P substituting for Si in atomic layer 1 of the interface between amorphous Ti0.50(Si,Ge)0.50 and Si0.5Ge0.5 (site 3, coordinated by 4 Ti and 2 Si, sample 6) / r²SCAN (VASP, relaxed, force limit: 0.01) / ΔE_seg (bulk reference) -1.54 eV / change in electron Schottky barrier height 0.001 eV / volume increase due to the dopant -2.70 Å³
silicon contacted by amorphous Ti0.50Si0.50 (sample 15) with Sb in place of Si at site 1 of plane 2 (4 neighboring Si atoms) / HSE06 + spin-orbit coupling / ΔE_seg (bulk reference) -0.42 eV / change in electron Schottky barrier height -0.343 eV